With mBEEF, we obtain for BaSrPdZn (space group #160) (remark: doubtful) an average Fermi velocity of 3.437 10⁵ m/s.
Calculations on Zn3Cd (space group #166) (constrained to the Zn3In lattice) with LDA (remark: doubtful) yield an average Fermi velocity of 11.30 10⁵ m/s.
With r2SCAN+SOC, we obtain for Ti2N (space group P-3m1) (on the lattice of Hf2N) an average Fermi velocity of 2.254 10⁵ m/s.
With r2SCAN+SOC, we obtain for PtAg3 (space group #221) (+2% equibiaxial strain in (111)) (remark: doubtful) an average Fermi velocity of 9.101 10⁵ m/s.
With HSE06, we obtain for Sr2Y (space group I4/mmm) (on the lattice of Sr2Ca) an average Fermi velocity of 2.439 10⁵ m/s.
Calculations on ScLaYAg (space group P4mm) with LDA (remark: doubtful) yield an average Fermi velocity of 2.574 10⁵ m/s.
Calculations on MoNb (space group #227) (constrained to the TaNb lattice) with HSEsol (remark: doubtful) yield an average Fermi velocity of 7.482 10⁵ m/s.
With optB88-vdW, we obtain for lutetium monosilicide (space group #63) (remark: doubtful) an average Fermi velocity of 4.987 10⁵ m/s.
Calculations on MgZr2Ga (space group P4/mmm) with WC (remark: doubtful) yield an average Fermi velocity of 3.328 10⁵ m/s.
With r2SCAN, we obtain for TaGa (space group Cmmm) an average Fermi velocity of 5.922 10⁵ m/s, a Drude ħω_p (rms average over x, y and z) of 5.380 eV and a direction-averaged ρλ of 12.73 10⁻¹⁶ Ω m².
Calculations on Cu2SbTe (space group #187) with PBEsol (remark: doubtful) yield an average Fermi velocity of 8.195 10⁵ m/s.
With PBEsol, we obtain for ZnAgAl2 (space group #123) (remark: doubtful) an average Fermi velocity of 10.82 10⁵ m/s.
Calculations on In2SbSe (space group #123) with MS2 (remark: doubtful) yield an average Fermi velocity of 9.722 10⁵ m/s.
Calculations on hcp Co (space group P63/mmc) (+2% uniaxial strain along [1-100]) with r2SCAN (remark: doubtful) yield an average Fermi velocity of 3.623 10⁵ m/s.
With vdW-DF2, we obtain for LuIn2Al (space group #123) (remark: doubtful) an average Fermi velocity of 7.634 10⁵ m/s.
With PBEsol, we obtain for zirconium monosulfide (space group #129) (+0.8% equibiaxial strain in (110)) (remark: doubtful) an average Fermi velocity of 4.966 10⁵ m/s.